FeSi<sub>2</sub> (No. 123)
functional: PBEsol+DMFT
largest lasting moment of a d shell in the paramagnet: 0.164 μB
largest instantaneous moment of a d shell: 1.570 μB

MnPtF6 (R-3)
functional: PBEsol+DMFT
remark: not the ground state
largest lasting moment of a d shell in the paramagnet: 4.858 μB
largest instantaneous moment of a d shell: 4.872 μB

TaCo6Al (P4/mmm)
functional: PBEsol+DMFT
largest lasting moment of a d shell in the paramagnet: 0.743 μB
largest instantaneous moment of a d shell: 1.551 μB
mass enhancement of the quasiparticles: 1.843

Ti<sub>2</sub>VCN<sub>2</sub> (No. 107), B<sub>C</sub> defect, 1/5 substitution
functional: PBEsol+DMFT
largest lasting moment of a d shell in the paramagnet: 0.865 μB
largest instantaneous moment of a d shell: 1.961 μB

LaRuCo<sub>2</sub> (No. 160)
functional: PBEsol+DMFT
largest lasting moment of a d shell in the paramagnet: 0.728 μB
largest instantaneous moment of a d shell: 1.611 μB

Ti2CN (P3m1), V substituting for Ti (site 6 of 6), 1 in 24
functional: PBEsol+DMFT
largest lasting moment of a d shell in the paramagnet: 1.465 μB
largest instantaneous moment of a d shell: 2.166 μB

stannite Cu<sub>2</sub>FeSnS<sub>4</sub>, Mn<sub>Cu</sub> defect, 1/8 substitution
functional: PBEsol+DMFT
remark: not the ground state
largest lasting moment of a d shell in the paramagnet: 4.748 μB
largest instantaneous moment of a d shell: 4.775 μB

Mn<sub>2</sub>PdN (No. 12)
functional: PBEsol+DMFT
largest lasting moment of a d shell in the paramagnet: 3.114 μB
largest instantaneous moment of a d shell: 3.408 μB

CaMnIn<sub>5</sub> (No. 123), neutral V<sub>Ca</sub> defect, supercell size: 28 atoms
functional: PBEsol+DMFT
largest lasting moment of a d shell in the paramagnet: 3.373 μB
largest instantaneous moment of a d shell: 3.531 μB

Fe2AlB2 (Cmmm)
functional: PBEsol+DMFT
largest lasting moment of a d shell in the paramagnet: 0.704 μB
largest instantaneous moment of a d shell: 1.780 μB
mass enhancement of the quasiparticles: 2.217

ScNi<sub>2</sub> (No. 227), Zn<sub>Ni</sub> defect, x_Zn = 25%
functional: PBEsol+DMFT
largest lasting moment of a d shell in the paramagnet: 0.035 μB
largest instantaneous moment of a d shell: 1.001 μB

RuCo2Cu (P4/mmm)
functional: PBEsol+DMFT
largest lasting moment of a d shell in the paramagnet: 1.100 μB
largest instantaneous moment of a d shell: 1.732 μB